{"formula": "tetragonal NiSi₃P₄", "sg": "I4̄2m", "xc": "r2SCAN", "electron mass (in the ab plane) [m_e]": 0.36, "electron mass (along c) [m_e]": 2.2}
{"formula": "C11H12Cl3N2O2PS", "sg": "P-1", "xc": "r2SCAN+rVV10", "electron mass (at 14° from a) [m_e]": 3.6, "electron mass (at 11° from [01−1]) [m_e]": 11, "electron mass (at 24° from the normal to the ac plane) [m_e]": 19}
{"formula": "orthorhombic Ce₂ThS₅", "sg": "Pnma", "xc": "r2SCAN", "electron mass (along b) [m_e]": 1.2, "electron mass (along a) [m_e]": 1.9, "electron mass (along c) [m_e]": 2.0}
{"formula": "orthorhombic Zn₃Fe₂O₇", "sg": "Cmc2₁", "xc": "r2SCAN+U", "electron mass (along b) [m_e]": 5.8, "electron mass (along c) [m_e]": 6.1, "electron mass (along a) [m_e]": 6.3}
{"formula": "monoclinic CuTcCl₆", "sg": "C2/m", "xc": "r2SCAN+rVV10", "electron mass (at 2° from [101]) [m_e]": 1.1, "electron mass (along b) [m_e]": 16}
{"formula": "monoclinic BaLaGaSe₄", "sg": "P2₁/m", "xc": "r2SCAN+rVV10", "electron mass (at 6° from [10−1]) [m_e]": 0.52, "electron mass (along b) [m_e]": 0.59, "electron mass (at 8° from [101]) [m_e]": 0.76}
{"formula": "monoclinic MgCrP₂O₇", "sg": "C2", "xc": "r2SCAN+U", "electron mass (at 25° from [101]) [m_e]": 2.0, "electron mass (along b) [m_e]": 3.1}
{"formula": "orthorhombic RbSb₃Se₅", "sg": "Pnma", "xc": "r2SCAN+rVV10", "electron mass (along b) [m_e]": 0.15, "electron mass (along c) [m_e]": 0.60, "electron mass (along a) [m_e]": 2.5}
{"formula": "Rb2CdPb", "sg": "Cmcm", "xc": "r2SCAN", "electron mass (along c) [m_e]": 0.35, "electron mass (along a) [m_e]": 0.52, "electron mass (along b) [m_e]": 1.2}
{"formula": "monoclinic Ba₃P₃N₇", "sg": "P2/c", "xc": "r2SCAN", "electron mass (at 17° from c) [m_e]": 1.8, "electron mass (along b) [m_e]": 3.0, "electron mass (at 17° from the normal to the bc plane) [m_e]": 3.6}
{"formula": "triclinic AuSe₄S₂Br₂", "sg": "P1̄", "xc": "r2SCAN+rVV10", "electron mass (at 14° from c) [m_e]": 1.8, "electron mass (at 25° from [1−11]) [m_e]": 6.3, "electron mass (at 21° from [110]) [m_e]": 8.4}
{"formula": "orthorhombic OsBr₂F₂", "sg": "Cmmm", "xc": "r2SCAN+rVV10", "electron mass (along b) [m_e]": 2.4, "electron mass (along a) [m_e]": 4.9, "electron mass (along c) [m_e]": 17}
{"formula": "monoclinic Ba(N₃)Br", "sg": "P2₁/m", "xc": "r2SCAN", "electron mass (at 5° from a) [m_e]": 0.63, "electron mass (along b) [m_e]": 1.0, "electron mass (at 5° from the normal to the ab plane) [m_e]": 2.0}
{"formula": "rhombohedral CaB₉N", "sg": "R3̄m", "xc": "r2SCAN", "electron mass (in the ab plane) [m_e]": 0.61, "electron mass (along c) [m_e]": 0.55}
{"formula": "triclinic C₁₆H₂₄N₆O₈", "sg": "P1̄", "xc": "r2SCAN+rVV10", "electron mass (along a) [m_e]": 3.3}
{"formula": "triclinic BaSrYWO₆", "sg": "P1̄", "xc": "r2SCAN+U", "electron mass (at 8° from [1−10]) [m_e]": 0.65, "electron mass (at 8° from [110]) [m_e]": 0.74, "electron mass (normal to the ab plane) [m_e]": 24}
{"formula": "triclinic C₁₂H₉AuCl₃N₃", "sg": "P1̄", "xc": "r2SCAN+rVV10", "electron mass (along a) [m_e]": 0.45, "electron mass (at 17° from c) [m_e]": 34}
{"formula": "trigonal RbDyGeBr₆", "sg": "P312", "xc": "r2SCAN+rVV10", "electron mass (in the ab plane) [m_e]": 1.4, "electron mass (along c) [m_e]": 1.5}
{"formula": "hexagonal Ba₂La₃Si₃O₁₂F", "sg": "P6₃/m", "xc": "r2SCAN", "electron mass (along c) [m_e]": 17}
{"formula": "tetragonal Ta₂WO₆", "sg": "P4₂/mnm", "xc": "r2SCAN+U", "electron mass (in the ab plane) [m_e]": 1.1, "electron mass (along c) [m_e]": 1.1}
{"formula": "trigonal MgCdSeS", "sg": "P3m1", "xc": "r2SCAN+rVV10", "electron mass (in the ab plane) [m_e]": 0.19, "electron mass (along c) [m_e]": 0.20}
{"formula": "monoclinic Na₃H₂F", "sg": "C2/c", "xc": "r2SCAN", "electron mass (at 8° from the normal to the bc plane) [m_e]": 0.53, "electron mass (along b) [m_e]": 0.60, "electron mass (at 8° from c) [m_e]": 0.77}
{"formula": "monoclinic RbNaTl₂Cl₄", "sg": "P2/m", "xc": "r2SCAN+rVV10", "electron mass (along b) [m_e]": 0.62, "electron mass (at 18° from the normal to the bc plane) [m_e]": 0.66, "electron mass (at 18° from c) [m_e]": 1.7}
{"formula": "monoclinic BiCo₂GaS₆", "sg": "P2₁/m", "xc": "r2SCAN", "electron mass (along b) [m_e]": 0.75, "electron mass (at 6° from [101]) [m_e]": 1.1, "electron mass (at 10° from [10−1]) [m_e]": 9.0}
{"formula": "rhombohedral Mn₂FeCr₃O₈", "sg": "R3̄m", "xc": "r2SCAN+U", "electron mass (in the ab plane) [m_e]": 19}
{"formula": "monoclinic K₂PbS₂", "sg": "P2₁/c", "xc": "r2SCAN+rVV10", "electron mass (along c) [m_e]": 0.43, "electron mass (along b) [m_e]": 0.82, "electron mass (normal to the bc plane) [m_e]": 2.4}
{"formula": "monoclinic Ba₄ZrV₃O₁₂", "sg": "C2", "xc": "r2SCAN+U", "electron mass (along b) [m_e]": 1.1, "electron mass (at 5° from c) [m_e]": 5.1, "electron mass (at 5° from the normal to the bc plane) [m_e]": 50}
{"formula": "orthorhombic BaAu₂GeS₄", "sg": "I222", "xc": "r2SCAN+rVV10", "electron mass (along a) [m_e]": 0.27, "electron mass (along b) [m_e]": 0.35, "electron mass (along c) [m_e]": 0.42}
{"formula": "monoclinic Ag₃NpCl₇", "sg": "Cm", "xc": "r2SCAN+rVV10", "electron mass (at 6° from c) [m_e]": 3.9, "electron mass (along b) [m_e]": 9.6, "electron mass (at 6° from the normal to the bc plane) [m_e]": 17}
{"formula": "rhombohedral RbNpTeSe", "sg": "R3m", "xc": "r2SCAN+rVV10", "electron mass (in the ab plane) [m_e]": 0.52, "electron mass (along c) [m_e]": 1.5}
{"formula": "monoclinic C₁₆H₁₄CaN₂O₄", "sg": "C2/c", "xc": "r2SCAN+rVV10", "electron mass (at 2° from the normal to the bc plane) [m_e]": 4.2, "electron mass (at 2° from c) [m_e]": 9.9}
{"formula": "monoclinic MnAlCl₅", "sg": "C2/c", "xc": "r2SCAN+U+rVV10", "electron mass (at 6° from c) [m_e]": 1.2, "electron mass (at 6° from the normal to the bc plane) [m_e]": 1.6, "electron mass (along b) [m_e]": 3.2}